Computed values

According to transition-state theory on r²SCAN+rVV10 (no better than guessing on published processes), the initial uptake of MoCl5 after the inhibitor butanal (100 Pa; a layer with a one-molecule gap in each cell wherever it stays) on bare Mo(110) versus amorphous TiO2 with 4.1 OH per nm² (precursor at 10 Pa) (remark: this method missed its lab check on sticking probabilities; first steps on ideal surfaces, not a film's selectivity; one patch of a glass that a learned potential made; the limits are for a further step that takes 1 s or no time; this approach missed its lab check on selectivity; uptake on Mo(110) is rough; uptake on TiO2 is rough) has a lower estimate of log10 of the relative uptake rate, Mo(110) vs. TiO2, at T = 550 °C of -1.0 and an upper limit of the common logarithm of the uptake rate on Mo(110) divided by that on TiO2, 550 °C of 0.4.